Computed values

[harmonic transition-state theory on rev-vdW-DF2] the reaction Rh(cyclo[CCHCHCHCH])(CO)2* → Rh(CO)2* + cyclo[CCHCHCHCH]* on Rh(111) (remark: this method missed its lab check on barriers; the saddle has no imaginary mode on a rigid slab): log10 of the backward rate constant in s⁻¹ (300 °C, per site at unit coverages) = 12.4